Calculated properties

Ba2GaO4 (I4/mmm) | hybrid DFT (HSE06) | computed band-gap energy: 0.00 eV
La2AsTe (P6_3/mmc, #194) | DFT (r2SCAN) | N(E) within ~0.2 eV of EF: 0.522 states/eV per atom | isotropic shear modulus μ (Hill approximation): 34.57 GPa | modulus of elasticity (Hill average): 87.60 GPa | second-order elastic constant C11: 96.62 GPa | second-order elastic constant C12: 39.61 GPa | second-order elastic constant C13: 46.70 GPa
V4Pd4AgAu3 (C2), +1% biaxial strain in the (001) plane | GAM | net spin moment: 0.00 μ_B/atom
TiAu4 (I4/m), +1.5% uniaxial strain along [100] | hybrid DFT (HSE06) | computed band-gap energy: 0.00 eV
SrLi2S2 (I4_1/amd, #141) | hybrid DFT (HSE06) | density: 2.422 g/cm³ | average nearest-neighbour interatomic distance: 2.426 Å | lattice parameter a: 6.024 Å | length of lattice vector c: 12.52 Å | avg. NN distance at the S site (2 neighbors): 2.291 Å
Ag3In2 (C2/m, #12) | MACE-MPA-0 (machine-learned potential) | ΔHf: 0.03 eV per atom
Cu4PdSn (C2, #5) | DFT (PBEsol) (remark: without LO-TO splitting) | highest phonon wavenumber at q = 0 (without LO–TO splitting): 237 1/cm
VOI (P2/c, #13) | rVV10 | net spin moment: 0.00 μ_B/atom
SrPbH2O2ClBr (P3m1, #156), +1.6% uniaxial strain along [11-20] | DFT (PBEsol) | volume per atom: 19.0 A^3/atom
Zr2W3TiC6 (P4mm), +1% biaxial strain in the (100) plane | DFT (PBEsol) | volume per atom: 11.1 A^3/atom
CaRh2S6 (P-31m, #162) | DFT (PBEsol) (remark: doubtful: the average over energy may be far from the value at the Fermi level itself, and can even change the other way) | N(E) within ~0.2 eV of EF: 0.457 states/eV per atom
Ge2MgS2Te (P-3m1) | MACE-MPA-0 (machine-learned potential) (remark: without LO-TO splitting) | highest phonon wavenumber at q = 0 (without LO–TO splitting): 248 1/cm
MnP-type iridium monosilicide, +1.5% biaxial strain in the (001) plane | DFT (r2SCAN) | N(E) within ~0.2 eV of EF: 0.448 states/eV per atom | strain energy Es: 7.217 meV per atom | mean in-plane stress (negative in compression): 5.342 GPa
K4OBr2 (I4/mmm) | DFT (r2SCAN) | electron effective mass m*: 0.41 m0
Ga2Si2O7 (C2/m, #12) | TASK | computed min. direct gap: 5.811 eV
CH2ClI (Pna21), at 4 GPa | rVV10 | electron effective mass m*: 1.05 m0